Simulation summary

| compound | space group | functional | result |
|---|---|---|---|
| BaN2Th | P63/mmc | DFT-r2SCAN | ΔEf -1.43 eV atom⁻¹ |
| B2BaS4 | I422 | Slack's formula on r²SCAN's elastic constants | lattice thermal conductivity at 300 K from the Slack model 3.6 W m-1 K-1 |